[PBE+D3(BJ)+SOC] GaAl3B2AsP5 (Cm) (remark: doubtful: it includes the strain energy of another functional's geometry): formation energy referenced to the Cm phases of GaAl3B2P6 and GaAl3B2As6 = -6.317 meV/atom